{"formula": "AgBS2", "sg": "R3c", "xc": "HSE06 hybrid DFT", "remark": "doubtful: it includes the strain energy of another functional's geometry", "formation energy per atom [eV/atom]": -0.38}